DFT results

DFT (PBEsol) gives orthorhombic Fe$_{11}$Si [Cmmm] a net magnetic moment of 1.84 μB/atom.
DFT-LDA gives tetragonal Ba$_{5}$Mg$_{4}$Ga [P4/mmm] (remark: doubtful) a density of states within about 0.2 eV of the Fermi level of 0.794 states/eV per atom.
r2SCAN+SOC predicts that the P$_{Se}$ defect (3-fold site) in Chevrel-phase SrMo$_{6}$Se$_{8}$ (on 1 of 16 sublattice sites) (remark: doubtful: it includes the strain energy of another functional's geometry) has a substitution energy of 1.19 eV.
r2SCAN meta-GGA predicts that monoclinic K$_{4}$Bi$_{3}$SbS$_{4}$Se$_{4}$ [Cm] (remark: doubtful) has a hole mass (harmonic mean over directions) of 1.386 m_e.
r2SCAN meta-GGA gives the I$_{Cl}$ defect (1-fold site) in tetragonal potassium hexachloroniobate(IV) [P4/mnc] (on 1 of 24 sublattice sites) a substitution energy of 1.11 eV.
PET-OMAD-S (machine-learned potential) predicts that cubic MgZrPtPd [F$\bar{4}$3m] has a bulk modulus of 141 GPa.
DFT-LDA gives a (101) film of Ti$_{2}$Ni (t$_{film}$ ≈ 14 Å, surface ∥ parent {310}_cubic, outermost Ti → Zr) a work function of 2.76 eV.
PET-OMat-S (machine-learned potential) gives the In$_{Nb}$ defect in CuAu-type NbIr (on 1 of 16 sublattice sites) a substitution energy of 0.90 eV.
r2SCAN meta-GGA predicts that monoclinic K$_{2}$PtTe$_{2}$ [C2/m] has a lattice constant a of 8.892 Å, a lattice constant b of 10.31 Å and a lattice constant c of 3.987 Å.
vdW-DF3-opt1 gives Hf substituting for Co in C15 NbCo2 [Fd-3m] (1 in 16) a density of states within about 0.4 eV of the Fermi level of 1.464 states/eV per atom.
rVV10 gives a sheet of monoclinic MoVSeTe$_{3}$ [C2/m] (3 monolayers) a density of states within about 0.2 eV of the Fermi level of 0.720 states/eV per atom.
DFT-LDA gives the Ga$_{Te}^{×}$ defect in triclinic ZnInGaSe$_{3}$Te [P1] (35-site supercell, all Δμ = 0 relative to the elemental phases) (remark: doubtful: it includes the strain energy of another functional's geometry) a formation energy of 2.16 eV.
r2SCAN meta-GGA predicts that InAlSbAs [P3m1] has a lattice constant a of 4.334 Å and a lattice constant c of 7.111 Å.
BLYP gives the (110) surface of IrNiSi [F-43m] (15.4 Å film) (remark: doubtful: it includes the strain energy of another functional's geometry) a surface energy of 1.38 J/m2.
DFT-LDA predicts that the Cs$_{Ba}$ defect (12-fold site) in trigonal Ba$_{3}$SrTa$_{2}$O$_{9}$ [P$\bar{3}$m1] (doped with 11.1% cesium) has a net spin moment of the cell of 0.999 μB and a largest spin moment on one atom of 0.087 μB.
DFT-LDA predicts that a (010) slab of monoclinic BiSO$_{3}$F [P2$_{1}$/m] (3.5 Å thick film) (remark: doubtful: it includes the strain energy of another functional's geometry) has a surface energy of 0.53 J/m2.
HSE06 hybrid DFT gives a (010) slab of orthorhombic Fe$_{2}$Pt$_{3}$Al [Cmmm] (11.7 Å thick film) a density of states within about 0.2 eV of the Fermi level of 0.255 states/eV per atom, a spin polarisation near the Fermi level of -25.03 % and a largest spin moment on one atom of 3.503 μB.
DFT (PBEsol) predicts that a (0001) film of MnPt2Ni9 (about 12 Å thick ({111} on the underlying cubic axes), with Pd for the outermost Ni) has a net magnetic moment of 0.73 μB/atom.
HSE06 hybrid DFT gives the Ni$_{Pd}$ defect in tetragonal CaPdPtGe$_{2}$ [I$\bar{4}$m2] (on 1 of 5 sublattice sites) a density of states within about 0.4 eV of the Fermi level of 0.391 states/eV per atom.
AM05 predicts that a (100) slab of B19 TiAu martensite (13.8 Å thick film) (remark: doubtful) has a work function of 3.91 eV.
r2SCAN+SOC gives hexagonal Ta$_{5}$MoN$_{6}$ [P$\bar{6}$] a density of states within about 0.4 eV of the Fermi level of 0.282 states/eV per atom.
AM05 gives a (100) film of Ba$_{2}$Ag (approximately 12 Å thick, with Zn on the outermost Ag sites) a density of states within about 0.2 eV of the Fermi level of 1.016 states/eV per atom.
MS0 predicts that Si substituting for In in HfPdAgIn [F-43m] (1 in 8) (remark: doubtful: it includes the strain energy of another functional's geometry) has a substitution energy of 0.70 eV.
BLYP predicts that rhombohedral SrBi$_{2}$TiO$_{6}$ [R3] (remark: doubtful: it includes the strain energy of another functional's geometry) has a formation energy of -2.17 eV/atom.